Calculated properties

With DFT (PBEsol), we obtain for GeSi4 (C2) a cell parameter a of 12.24 Å, a b-axis lattice constant of 5.475 Å, a unit cell dimension c of 8.656 Å, a density of 2.994 g/cm3, an avg. NN distance rNN of 2.361 Å and a conventional unit cell angle β of 135.0 deg. Calculations on Pd4Te3S5 (R3) with DFT (PBEsol) (remark: doubtful: it includes the strain energy of another functional's geometry) yield a formation energy of -0.26 eV/atom. With DFT (LDA), we obtain for YAgSe2 (P3m1) a lowest q = 0 optical phonon frequency ν_opt (minus sign if imaginary) of 68.15 cm^-1. Calculations on rutile vanadium dioxide (100) (film thickness 9.2 Å) with DFT (LDA) yield a vacuum work function of 5.94 eV. Experimentally, VO2 (P21/c) has a work function of 4.81 eV.